First-principles data

Calculations on the reaction S-S + HCl → S-Cl + H-S of one molecule with one S-S bond in amorphous GeS2 (at one 2.06 Å bond picked as typical, with the attacked S bonded to 1 S and 1 Ge, and the leaving S to 1 S and 1 Ge at an angle of 100° to the bond) with PBE0-D3(BJ) on r2SCAN+rVV10 geometries (remark: a learned potential made the glass; the molecule splits at another bond first) yield a calculated Eg(Γ) of the product cell of 2.83 eV. Calculations on the reaction Si-Si + H2 → Si-H + H-Si of one molecule with one Si-Si bond in silicon-rich amorphous SiN:H containing 13 at.% hydrogen (modeled as Si₅₂N₅₆H₁₆) (for cleavage of one typical 2.37 Å bond between the Si under attack (bound to 1 H, 2 N, 1 Si) and the departing Si (bound to 2 N, 2 Si, at 105°, 115° and 124° to that bond)) with PBE0-D3(BJ) on r2SCAN+rVV10 geometries (remark: the glass is a bond-switching model) yield a calculated band gap at Γ of the host cell before the molecule is added of 3.99 eV, a calculated zone-centre energy gap of the cell before the neighbouring molecule reacts of 3.79 eV and a calculated Eg(Γ) of the product cell of 4.03 eV. With PBE0-D3(BJ) on r2SCAN+rVV10 geometries, we obtain for the reaction Si-C + CH3OH → Si-OCH3 + H-C of one molecule with one Si-C bond in amorphous Si₄₀C₄₄H₆₀ (SiC:H, [H] = 42 at.%) (one Si–C bond (1.88 Å, chosen for a low saddle-point energy), Si under attack 4-fold coordinated by C, leaving C 4-fold by Si at 85°, 119° and 137° to the bond) (remark: the glass is a bond-switching model; the attacked bond doesn't fully break) a calculated transition-state band gap at Γ of 4.48 eV and a calculated Eg(Γ) of the product cell of 4.47 eV. Calculations on the reaction Ge-Se + H2O → Ge-OH + H-Se of one molecule with one Ge-Se bond in amorphous GeSe2 (at one 2.34 Å bond picked for a low transition state, with the attacked Ge bonded to 4 Se, and the leaving Se to 2 Ge at an angle of 103° to the bond) with PBE0-D3(BJ) on r2SCAN+rVV10 geometries (remark: a learned potential made the glass; the highest of 2 saddles) yield a calculated transition-state band gap at Γ of 2.31 eV. Calculations on the reaction La-O + HBr → La-Br + H-O of one molecule with one La-O bond in La₂Si₂O₇ with an amorphous structure (at one 2.41 Å bond chosen for a low-lying TS, where the attacked La has 7 O neighbors and the leaving O has 1 Si and 2 La, at 97° and 121° to the bond) with r2SCAN+rVV10 (remark: a learned potential made the glass) yield a calculated band gap at Γ of the host cell before the molecule is added of 4.59 eV. With PBE0-D3(BJ) on r2SCAN+rVV10 geometries, we obtain for the reaction Hf-O + NH3 → Hf-NH2 + H-O of one molecule with one Hf-O bond in HfAl₂O₅ with an amorphous structure (one typical site: 2 Å bond, attacked Hf with 7 O neighbors, leaving O with 1 Al and 2 Hf neighbors, angles to the bond 103° and 121°) (remark: a learned potential made the glass) a calculated band gap at Γ of the host cell before the molecule is added of 6.57 eV and a calculated zone-centre energy gap of the cell before the neighbouring molecule reacts of 6.41 eV. Calculations on the reaction Nb-O + NH3 → Nb-NH2 + H-O of one molecule with one Nb-O bond in Nb₂O₅ with an amorphous structure (attack on Nb bonded to 7 O, cleaving one typical 2.05 Å bond to O that bridges 2 Nb at 110°) with PBE0-D3(BJ) on r2SCAN+rVV10 geometries (remark: a learned potential made the glass; the attacked bond doesn't fully break) yield a calculated transition-state band gap at Γ of 4.77 eV and a calculated Eg(Γ) of the product cell of 4.65 eV. Calculations on the reaction Ca-O + NH3 → Ca-NH2 + H-O of one molecule with one Ca-O bond in CaMgSi₂O₆ with an amorphous structure (at a representative 2.41 Å Ca–O bond, with the attacked Ca coordinated by 7 O, and the leaving O by 1 Si and 3 Ca at 98°, 101° and 161° to that bond) with PBE0-D3(BJ) on r2SCAN+rVV10 geometries (remark: a learned potential made the glass; the attacked bond doesn't fully break) yield a calculated transition-state band gap at Γ of 5.42 eV and a calculated Eg(Γ) of the product cell of 5.40 eV. With PBE0-D3(BJ) on r2SCAN+rVV10 geometries, we obtain for the reaction Hf-N + HCl → Hf-Cl + H-N of one molecule with one Hf-N bond in Hf₂Si₂O₅N₂ with an amorphous structure (at one 2.17 Å bond picked as typical, with the attacked Hf bonded to 3 N and 5 O, and the leaving N to 1 Si and 3 Hf at angles of 90°, 109° and 125° to the bond) (remark: a learned potential made the glass) a calculated band gap at Γ of the host cell before the molecule is added of 4.96 eV.